Computed values

With r2SCAN, we obtain for F at the Rh Σ3 (112)[1-10] symmetric tilt GB (fcc) (substituting for Rh 0.6 Å from the boundary plane, one solute atom per 0.71 nm²) (remark: this method missed its lab check) a segregation energy relative to a substitutional site in bulk Rh (negative = favorable segregation) of -0.69 eV.